Computed values

| Formula | Space group | Theory | Compressional wave velocity v_p [km/s] | Transverse elastic wave velocity [km/s] | Characteristic Debye temperature Θ [K] | experiment |
|---|---|---|---|---|---|---|
| fluorite-type CoSi2 | Fm-3m | vdW-DF3-opt2 | 7.41 | 3.69 | 526 | Debye temperature = 520 K (calorimetric, low-temperature specific heat) |